First-principles data

Compound	Space group	System	Method	Remark	Isotropic ¹³⁹La hyperfine coupling a [MHz]	Axial ¹³⁹La hyperfine coupling b (A∥ = a + 2b) [MHz]
sapphire (Al₂O₃)	-	Hᵢ–La_Al center, charge 0, spin 1/2, about C1 symmetry, nucleus: La with 9 O at 2.14 to 2.89 Å and 1 H at 2.82 Å, part of the defect, 2.82 Å from the atom with the most spin	DFT-HSE06	this charge is never the stable one; the isotropic part lacks core polarization	-11.1	-0.81
ordered Hf₀.₅Zr₀.₅O₂	Pc	Y_Zr–La_Hf center, polar orthorhombic phase, Hf and Zr in alternate (001) planes, charge -1, spin 1/2, about C1 symmetry, nucleus: La with 8 O at 2.22 to 3.07 Å, part of the defect, 4.71 Å from the atom with the most spin	DFT-HSE06	this charge is never the stable one; the defect's images may have set the spin's place; the isotropic part lacks core polarization	29.3	18.4
A-La₂O₃	-	Oᵢ–Zr_La center, charge 0, spin 1/2, about Cs symmetry, nucleus: La with 7 O at 2.37 to 2.71 Å, 2.55 Å from the atom with the most spin, mean of 2 alike	r²SCAN on HSE06 geometries	this charge is never the stable one; the isotropic part lacks core polarization	-12.3	1.19